Computed values

La5NiAu2 in Pbam, No. 55 | r2SCAN meta-GGA | DOS at EF 1.18 per eV per atom
Ti5Sn3 in P63/mcm, No. 193 | r2SCAN meta-GGA | DOS at EF 0.67 per eV per atom
GdSn3 in Pm-3m | r2SCAN meta-GGA | DOS at EF 0.58 per eV per atom
NaBi in P4/mmm, No. 123 | r2SCAN+rVV10 | DOS at EF 0.32 per eV per atom
Sc4Ta2In3C3 in C2/c, No. 15 | r2SCAN meta-GGA | DOS at EF 0.47 per eV per atom
Ta2Rh6B in Fm-3m, No. 225 | r2SCAN meta-GGA | DOS at EF 0.53 per eV per atom
FeNiPtCu in I-4m2, No. 119 | r2SCAN meta-GGA | DOS at EF 0.43 per eV per atom
LaRhPb in P-62m | r2SCAN meta-GGA | DOS at EF 0.95 per eV per atom
Sr2AgGa7 in P-4m2 | r2SCAN meta-GGA | DOS at EF 0.26 per eV per atom
La2Ag6Al3 in P-62m, No. 189 | r2SCAN meta-GGA | DOS at EF 0.42 per eV per atom
Mg2Ir5InB2 in P4/mbm, No. 127 | r2SCAN meta-GGA | DOS at EF 0.25 per eV per atom
Y4Pt2Zn5 in P2/m, No. 10 | r2SCAN meta-GGA | DOS at EF 0.62 per eV per atom
Ti6MnRh5 in Cmmm, No. 65 | r2SCAN meta-GGA | DOS at EF 0.99 per eV per atom
Sc8Ag2In in C2/m, No. 12 | r2SCAN meta-GGA | DOS at EF 0.75 per eV per atom
YSc2HfS6 in R3, No. 146 | r2SCAN meta-GGA | DOS at EF 0.49 per eV per atom
ScCuAg in P4/nmm, No. 129 | r2SCAN meta-GGA | DOS at EF 0.34 per eV per atom
La2CoN3 in Immm, No. 71 | r2SCAN meta-GGA | DOS at EF 0.25 per eV per atom
Ca4Pd2AgAu in R-3m, No. 166 | r2SCAN meta-GGA | DOS at EF 0.47 per eV per atom
Y2Fe2C3 in C2/m, No. 12 | r2SCAN meta-GGA | DOS at EF 0.40 per eV per atom
TbCu4Al8 in I4/mmm | r2SCAN meta-GGA | DOS at EF 0.25 per eV per atom
Ti2CrRh in P4/mmm | r2SCAN meta-GGA | DOS at EF 0.56 per eV per atom
Ca2Ga in Pnma | r2SCAN meta-GGA | DOS at EF 0.75 per eV per atom
ZnZr4N3 in P63/mmc | r2SCAN meta-GGA | DOS at EF 0.41 per eV per atom
BaCoRuGe2 in I-4m2, No. 119 | r2SCAN meta-GGA | DOS at EF 0.45 per eV per atom
CaIrGe2 in Cmcm | r2SCAN meta-GGA | DOS at EF 0.42 per eV per atom
Eu3Au2 in R-3, No. 148 | r2SCAN meta-GGA | DOS at EF 0.73 per eV per atom
YMoON2 in P1, No. 1 | r2SCAN meta-GGA | DOS at EF 0.25 per eV per atom
Gd2VZnAs2O2 in P-4m2 | r2SCAN meta-GGA | DOS at EF 0.31 per eV per atom
RbGaSnTe3 in Cmcm, No. 63 | r2SCAN+rVV10 | DOS at EF 0.057 per eV per atom
tetragonal PdO | r2SCAN meta-GGA | DOS at EF 0.19 per eV per atom
Sc3Co8Sn in P3m1, No. 156 | r2SCAN meta-GGA | DOS at EF 0.74 per eV per atom
Ba3CaB24 in P4/mmm, No. 123 | r2SCAN meta-GGA | DOS at EF 0.011 per eV per atom